Simulation summary

compound & method & remark & core-level In 3d5/2 binding energy (interior line, about 5 Å deep, from the vacuum level, calibrated to one measured line) [eV] & core-level Ga 2p3/2 binding energy (interior line, about 5 Å deep, from the vacuum level, calibrated to one measured line) [eV] & core-level Zn 2p3/2 binding energy (interior line, about 5 Å deep, from the vacuum level, calibrated to one measured line) [eV] \\
\hline
clean amorphous InGaZnO$_4$ & HSE06 ΔSCF on r2SCAN+rVV10 geometries & its lab check passed, but had no case like this; one small patch, and a learned potential made the glass; its calibration, in a metal, may not carry over & 450.50 & 1123.15 & 1027.30 \\